We ran r²SCAN on a Pb substitutional on Mo (PbMo) in TiMoC2 in R-3m (on 1 of 7 sublattice sites) and found that its unit-cell parameter a is 3.105 Å, its lattice parameter c is 15.19 Å, its avg. dopant–NN distance (6 neighbors) is 2.317 Å and its ΔV_atom/V_atom is 3.599 %.
When Pt5NiGeSi2 in I-4m2 is calculated with PET-OMat-S (machine-learned potential), the cell volume per atom is 16 Å³/atom.
When a neutral vacancy on the Pb sublattice (VPb) in Zr2PbC in P63/mmc (32-atom simulation cell) is calculated with r²SCAN, the average DOS within approximately ±0.4 eV of the Fermi level is 0.445 states/eV per atom.
When Tb2B2C3 in Cmmm is calculated with PET-OMat-S (machine-learned potential), the cell volume per atom is 12 Å³/atom.
We ran HSE on a Ni substitutional on Fe (NiFe) in Y2FeZnC in P4/mmm (on 1 of 6 sublattice sites) and found that its ΔE_sub is -1.5 eV.
We ran r²SCAN on a neutral Pb-on-Ti antisite in Pb3Ti2SnO9 in Pmm2 (30-atom cell) and found that its mean outward displacement of first-shell atoms from the defect site is 0.145 Å and its largest displacement magnitude among host-lattice atoms is 0.252 Å.
We ran GGA-PBEsol on ordered La3As1.5Sb0.5Bi in C2/m and found that its average distance from Bi to its 6 nearest neighbors is 3.172 Å and its average distance from Sb to its 6 nearest neighbors is 3.147 Å.
We ran GGA-PBEsol on a two-dimensional (2D) nanosheet of ZrP2O6F2 in P-3m1 (1-layer slab) and found that its EA is 3.6 eV.
We ran LDA on a film with its surfaces parallel to the (100) planes of Fe3Ir (film thickness ca. 8 Å, {0001} surface in the underlying hexagonal setting, Ru substitution at the outermost Fe positions) and found that its average DOS within approximately ±0.2 eV of the Fermi level is 1.291 states/eV per atom, its spin polarization around the Fermi energy is 8.40 % and its maximum spin magnetic moment on a single atom is 0.757 Bohr magnetons.
We ran GGA-PBEsol on the (010) surface of BaAg in Pnma (4.9 Å thick film) and found that its surface energy per unit area is 0.5 J/m².
We ran r²SCAN on a neutral native P interstitial (P_i) in SrRh2P2 in I4/mmm (25-atom supercell, referenced to the pure elements) and found that its ΔE_f is 1.1 eV.
When ZnGa2SiAs4 in I-42m is calculated with rSCAN, the cell volume per atom is 22 Å³/atom.
We ran GGA-PBEsol on Hg3TeSe2 in Cmc21 and found that its E_f is -0.2 eV per atom.
We ran HSE on BaAu2SnSe3S in P1 and found that its average distance from Se to its 2 nearest neighbors is 2.497 Å.
When the (001) surface of IrRh2 in I41/amd (22.8 Å thick film) is calculated with r²SCAN, the surface energy per unit area is 3.0 J/m².
When LiH3SO in C2/m is calculated with SG4, the electron band mass is 0.52 m_0.
When a Hf substitutional on Ti (HfTi) in TiNiAl5 in R3m (on 1 of 4 sublattice sites) is calculated with MACE-MPA-0 (machine-learned potential), the ΔE_sub is 0.3 eV.
When ordered Ta0.2Nb0.8W in P4/mmm is calculated with r²SCAN, the average DOS within approximately ±0.4 eV of the Fermi level is 0.718 states/eV per atom.
We ran v2-sregTM on the (10-10) surface of Pt2PdSn6 in P-3m1 (15.7 Å thick film) and found that its vacuum work function is 4.4 eV.
We ran BEEF-vdW on the (11-20) surface of VMoC in P3m1 (7.4 Å thick film) and found that its average DOS within approximately ±0.2 eV of the Fermi level is 0.936 states/eV per atom.
When the (110) surface of MnNiN2 in I-42d (6.0 Å thick film) is calculated with HSE, the calculated E_gap is 0.0 eV.
We ran GGA-PBEsol on Cd4MgZnS6 in P1 and found that its electron band mass is 0.15 m_0.
We ran LDA on the (100) surface of YRh2B2C in I4/mmm (7.5 Å film) and found that its average DOS within approximately ±0.2 eV of the Fermi level is 0.359 states/eV per atom.
When a neutral Zn antisite on the Bi site (ZnBi) (site 2 of 3) in La4Zn3Bi8 in Fmm2 (30-atom supercell, referenced to the pure elements) is calculated with r²SCAN (remark: doubtful), the ΔE_f is 1.4 eV.
We ran r²SCAN on an Ir substitutional on Co (IrCo) in NbCo4Cu in F-43m (on 1 of 16 sublattice sites) and found that its average DOS within approximately ±0.4 eV of the Fermi level is 0.881 states/eV per atom, its spin polarization around the Fermi energy is -45.86 %, its net spin magnetisation per cell is 20.68 Bohr magnetons and its maximum spin magnetic moment on a single atom is 1.690 Bohr magnetons.
We ran r²SCAN on Ag substituting for In (site 1 of 2) in Pd3InAs in P1 (1 in 6) and found that its ΔE_sub is 1.2 eV.
We ran r²SCAN+D4 on the (100) surface of MgLa2 in Cmcm (7.6 Å thick film) and found that its average DOS within approximately ±0.2 eV of the Fermi level is 1.104 states/eV per atom.
When ordered AgAl0.25Ga0.75Te2 in P1 is calculated with GGA-PBEsol, the electron band mass is 0.07 m_0.
When the (110) surface of MgRhCuSn in F-43m (4.4 Å film) is calculated with r²SCAN, the surface energy per unit area is 1.0 J/m².
We ran optB88-vdW on a neutral Ga vacancy in GaAlPSb in P2/m (32-atom cell, from the pure elements) (remark: doubtful: it includes the strain energy of another functional's geometry) and found that its ΔE_f is 0.6 eV.
When Ba5O4 in I4/m is calculated with MACE-MPA-0 (machine-learned potential) (remark: without LO-TO splitting), the highest phonon wavenumber at q = 0 (without LO–TO splitting) is 239 cm-1.
We ran GGA-PBEsol on a neutral Te antisite on the Se site (TeSe) in Y8SiTe3Se3 in R-3m (30-atom supercell, referenced to the pure elements) and found that its ΔE_f is 1.2 eV.